Calculations on a ruthenium substitutional on zinc in zinc oxide (ZnO) (charge +3, spin 1/2, about Cs symmetry, nucleus: Ru with 5 O at 1.77 to 2.08 Å, part of the defect and with the most spin) with DD-PBE0 on HSE06 geometries (remark: not checked against measurements) yield a quadrupole coupling eQVzz/h of ¹⁰¹Ru of -286 MHz.